First-principles data

Q: What does DFT-PBEsol give for Pd5FePt2 [I4/mmm, tetragonal]?
A: The B_0 is 223 GPa.

Q: What does DFT-r2SCAN give for Ca2H3Br [P-3m1]?
A: The average high-frequency dielectric constant is 4.376, the mean long-wavelength refractive index is 2.092 and the Δn (n_e − n_o) is -0.126.

Q: What does DFT (LDA) give for Ni2Co [I4/mmm, tetragonal] (+1% biaxial strain in the (001) plane, other dimensions held)?
A: The density of states within about 0.2 eV of the Fermi energy is 1.056 states/eV per atom, the average v_F is 3.238 10⁵ m/s, the spin polarisation of the electronic states near the Fermi level is -69.79 % and the largest on-site spin moment is 1.790 μB.

Q: What does DFT-r2SCAN give for ordered GaP0.6As0.4 [Imm2, orthorhombic] (remark: without LO-TO splitting)?
A: The ω_max(Γ) is 383 cm⁻¹.

Task: estimate the PET-OMat-S (machine-learned potential) result for LiAgNaSb [P63mc, hexagonal] (-1% biaxial strain in the (0001) plane) (remark: without LO-TO splitting).
Answer: ω_max(Γ) 330 cm⁻¹

Task: estimate the r²SCAN+SOC result for NiMn2Co [P4/mmm, tetragonal] (on the lattice of CoPt2Ni).
Answer: magnetization M 2.55 μB/atom

Task: estimate the DFT (LDA) result for IrCu2Ti [Fm-3m, cubic].
Answer: volume 12.7 Å^3/atom

Q: What does vdW-DF3-opt2 give for MoNb4Ta [Cmmm, orthorhombic] (+2% uniaxial strain along [100])?
A: The density of states within about 0.2 eV of the Fermi energy is 1.216 states/eV per atom.

Task: estimate the DFT-PBEsol result for NaKRbAs [F-43m, cubic] (on the lattice of RbKNaSb).
Answer: average nearest-neighbor distance 3.524 Å and average distance from the As site to its 8 nearest neighbors 3.524 Å

Task: estimate the DFT-PBEsol result for thortveitite-type In2Si2O7 (-2.4% uniaxial strain along [010], other dimensions held).
Answer: strain energy E_s 4.791 meV/atom and σ (uniaxial, tension positive) -5.356 GPa

Task: estimate the DFT-PBEsol result for Pt3Co3Mo2CrTa3 [P-1, triclinic].
Answer: formation energy per atom -0.30 eV/atom

Task: estimate the r²SCAN+rVV10 result for SnTiSr2O6 [I4/m, tetragonal].
Answer: computed E_gap 3.65 eV

Task: estimate the DFT-r2SCAN result for ordered HgSe0.25Te0.75 [P3m1, trigonal].
Answer: lowest zone-centre optic mode frequency (negative when imaginary) 16.17 cm⁻¹

Q: What does rVV10 give for CuC4N2H4Cl2 [C2/m] (at 6 GPa) (remark: without LO-TO splitting)?
A: The ω_max(Γ) is 3176 cm⁻¹.

Task: estimate the DFT-PBEsol result for AgAuMg2 [Fm-3m, cubic] (started as I4/mmm).
Answer: bulk resistivity at room temperature 4.6 μΩ·cm

Task: estimate the PET-OMat-S (machine-learned potential) result for ZrHfMgCaN4 [P2/m, monoclinic].
Answer: volume 12.5 Å^3/atom

Q: What does DFT-HSE06 give for ordered CdSn2Se2.5Te0.5 [P3m1, trigonal] (on the lattice of Pb2Sn4Se5Te)?
A: The computed E_gap is 0.70 eV.

Task: estimate the HSE06+D3(BJ) result for GaInSe3 [P21/m, monoclinic].
Answer: computed E_gap 1.22 eV

Task: estimate the DFT-r2SCAN result for AlB2P3 [P3m1, trigonal].
Answer: volume 14.4 Å^3/atom

Task: estimate the PET-OMAD-S (machine-learned potential) result for rock-salt MgSe [Fm-3m] (+5.4% shear strain between [110] and [001]).
Answer: lowest zone-centre optic mode frequency (negative when imaginary) 187.5 cm⁻¹, lattice thermal conductivity at room temperature, averaged over x, y and z 9.246 W/m-K and isotropic average of the lattice thermal conductivity tensor at room temperature in the absence of isotopic disorder 9.481 W/m-K

Task: estimate the DFT-r2SCAN result for CdHgZn2Se4 [R3m].
Answer: effective mass of electrons 0.07 m_0

Task: estimate the DFT-PBEsol result for NbScO4 [C2/m, monoclinic].
Answer: lowest zone-centre optic mode frequency (negative when imaginary) 82.17 cm⁻¹

Task: estimate the SevenNet-0+D3(BJ) (machine-learned potential) result for HfSiO4 [P4/nbm].
Answer: formation energy per atom -3.19 eV/atom
As measured, HfSiO4 (hafnon (zircon structure), I41/amd) has a formation enthalpy of -2050.6 kJ/mol, or -3.5422 eV/atom (298 K, drop solution calorimetry).

Q: What does LDA (VWN) give for Ni5Ag [P4/mmm]?
A: The density of states within about 0.2 eV of the Fermi energy is 1.573 states/eV per atom, the spin polarisation of the electronic states near the Fermi level is -75.75 % and the largest on-site spin moment is 0.655 μB.